Calculated properties

At the LAK on r2SCAN geometries level, a Zn atom (neighbours O at 1.92, 2.01 and 2.03 Å; H at 1.66 Å; nearest metal Zn at 2.94 Å; 1.66 Å from the defect) at interstitial H (charge -1; as H on metal; nearest metals Zn at 1.7 Å, Zn at 1.8 Å, Zn at 2.2 Å, Zn at 2.7 Å and Zn at 2.7 Å) in a-InZnO (In:Zn = 1:5) (remark: such values missed their lab check; a learned potential made the glass; usually not the lowest form at this charge) shows a quadrupole coupling C_Q of ⁶⁷Zn of 31.3 MHz and a field-gradient asymmetry η of 0.33.

According to HSE06 on r2SCAN geometries, a Zn atom (bonded to 4 O; 3.82 Å from the defect) at an O vacancy with one H 4.0 Å away (charge -1; as H on metal; the missing O was bonded to 2 Ga and 2 Zn; the metals nearest to the vacant site are Ga at 1.3 Å, Zn at 1.8 Å, Zn at 2.1 Å, Zn at 3.2 Å and Zn at 3.4 Å) in amorphous Ga-Zn oxide (Ga:Zn = 1:1) (remark: such values missed their lab check; a learned potential made the glass; metals trap two of the electrons; the sign means little, as η is near 1) has a quadrupole coupling C_Q of ⁶⁷Zn of 11.2 MHz.

At the DFT-r2SCAN level, a Zn atom (bonded to 4 O; to 5 O without the defect; 2.50 Å from the defect) at an O vacancy (charge 0; the missing O was bonded to 3 In and 2 Zn; nearest metals In at 1.5 Å, In at 2.3 Å, In at 2.4 Å, Zn at 2.4 Å and Zn at 2.5 Å) in amorphous In-Ga-Zn-O (In:Ga:Zn = 4:1:1) (remark: such values missed their lab check; a learned potential made the glass) shows a quadrupole coupling C_Q of ⁶⁷Zn of 16.1 MHz and a field-gradient asymmetry η of 0.39.

At the HSE06 on r2SCAN geometries level, a Zn atom (bonded to 5 O; 3.79 Å from the defect) at an O vacancy (charge +2; the missing O was bonded to 4 In; nearest metals In at 2.3 Å, In at 2.7 Å, In at 2.7 Å, In at 2.9 Å and In at 3.5 Å) in a-InZnO (In:Zn = 5:1) (remark: such values missed their lab check; a learned potential made the glass; includes a lasting rearrangement of the glass) shows a quadrupole coupling C_Q of ⁶⁷Zn of -16.8 MHz.

At the DFT-r2SCAN level, a Zn atom (bonded to 3 O; to 4 O without the defect; 2.48 Å from the defect) at an O vacancy holding two H (charge +2; as one H on metal and a hydroxyl; the missing O was bonded to 3 In and 1 Zn; nearest metals In at 2.1 Å, In at 2.2 Å, Zn at 2.7 Å, In at 2.7 Å and Zn at 2.9 Å) in amorphous In-Ga-Zn oxide (In:Ga:Zn = 3:1:1) (remark: such values missed their lab check; a learned potential made the glass) shows a quadrupole coupling C_Q of ⁶⁷Zn of 45.8 MHz and a field-gradient asymmetry η of 0.40.

At the r2SCAN with semicore states level, a Zn atom (bonded to 4 O at 1.96 to 2.06 Å) in amorphous Ga-Zn oxide (Ga:Zn = 1:5) (defect-free, quenched sample 3) (remark: such values missed their lab check; a learned potential made the glass) shows a quadrupole coupling C_Q of ⁶⁷Zn of -20.6 MHz.

According to r2SCAN with semicore states, a Zn atom (bonded to 4 O at 1.90 to 2.09 Å) in amorphous In-Ga-Zn-O (In:Ga:Zn = 5:1:3) (pristine, quenched model 6) (remark: such values missed their lab check; a learned potential made the glass) has a quadrupole coupling C_Q of ⁶⁷Zn of 28.5 MHz.

At the DFT-r2SCAN level, a Zn atom (bonded to 4 O; 3.74 Å from the defect) at interstitial H (charge +1; as a hydroxyl; nearest metals Zn at 2.3 Å, Zn at 2.5 Å, Zn at 2.5 Å, Zn at 2.5 Å and In at 2.6 Å) in a-InZnO (In:Zn = 1:3) (remark: such values missed their lab check; a learned potential made the glass) shows a quadrupole coupling C_Q of ⁶⁷Zn of 13.5 MHz and a field-gradient asymmetry η of 0.82.

At the r2SCAN with semicore states level, a Zn atom (bonded to 4 O at 1.96 to 2.05 Å) in a-InZnO (In:Zn = 1:2) (pristine, quenched model 3) (remark: such values missed their lab check; a learned potential made the glass) shows a quadrupole coupling C_Q of ⁶⁷Zn of 12.3 MHz.

According to r2SCAN with semicore states, a Zn atom (bonded to 4 O at 1.88 to 2.32 Å) in amorphous In-Ga-Zn oxide (In:Ga:Zn = 1:1:2) (defect-free, quenched sample 7) (remark: such values missed their lab check; a learned potential made the glass) has a quadrupole coupling C_Q of ⁶⁷Zn of 35.6 MHz.

According to DFT-r2SCAN, a Zn atom (bonded to 4 O; 3.16 Å from the defect) at interstitial H (charge -1; as H on metal; nearest metals In at 1.9 Å, In at 2.0 Å, Zn at 2.9 Å, In at 3.1 Å and In at 3.1 Å) in a-InZnO (In:Zn = 2:1) (remark: such values missed their lab check; a learned potential made the glass; usually not the lowest form at this charge) has a quadrupole coupling C_Q of ⁶⁷Zn of 27.9 MHz and a field-gradient asymmetry η of 0.26.

At the HSE06 on r2SCAN geometries level, a Zn atom (bonded to 4 O; 3.71 Å from the defect) at an O vacancy with one H 4.1 Å away (charge +1; as H on metal; the missing O was bonded to 2 Ga and 1 Zn; the metals nearest to the vacant site are Zn at 2.0 Å, Ga at 2.5 Å, Ga at 3.3 Å, In at 3.6 Å and In at 3.7 Å) in low-density non-crystalline InGaZnO₄ (mass density 4.75 g/cm³) (remark: such values missed their lab check; a learned potential made the glass; includes a lasting rearrangement of the glass; the sign means little, as η is near 1) shows a quadrupole coupling C_Q of ⁶⁷Zn of -29.4 MHz.

According to LAK on r2SCAN geometries, a Zn atom (bonded to 5 O at 1.98 to 2.16 Å) in amorphous In-Ga-Zn-O (In:Ga:Zn = 5:1:6) (pristine, quenched model 7) (remark: such values missed their lab check; a learned potential made the glass) has a quadrupole coupling C_Q of ⁶⁷Zn of 20.0 MHz.

At the DFT-r2SCAN level, a Zn atom (bonded to 4 O; 3.84 Å from the defect) at an O vacancy (charge +2; the missing O was bonded to 1 Ga and 2 Zn; nearest metals Zn at 2.3 Å, Zn at 2.4 Å, Zn at 2.9 Å, Ga at 3.0 Å and Ga at 3.1 Å) in amorphous In-Ga-Zn-O (In:Ga:Zn = 1:3:6) (remark: such values missed their lab check; a learned potential made the glass; includes a lasting rearrangement of the glass) shows a quadrupole coupling C_Q of ⁶⁷Zn of 30.0 MHz and a field-gradient asymmetry η of 0.89.

At the HSE06 on r2SCAN geometries level, a Zn atom (bonded to 4 O; to 5 O without the defect; 2.93 Å from the defect) at an O vacancy (charge +2; the missing O was bonded to 2 In and 1 Ga; nearest metals Ga at 1.3 Å, In at 2.4 Å, In at 2.5 Å, Zn at 2.9 Å and In at 3.3 Å) in amorphous In-Ga-Zn-O (In:Ga:Zn = 10:1:1) (remark: such values missed their lab check; a learned potential made the glass; includes a lasting rearrangement of the glass) shows a quadrupole coupling C_Q of ⁶⁷Zn of 15.9 MHz.

According to r2SCAN with semicore states, a Zn atom (bonded to 4 O at 1.95 to 2.04 Å) in amorphous Ga-Zn oxide (Ga:Zn = 1:2) (defect-free, quenched sample 7) (remark: such values missed their lab check; a learned potential made the glass) has a quadrupole coupling C_Q of ⁶⁷Zn of 21.9 MHz.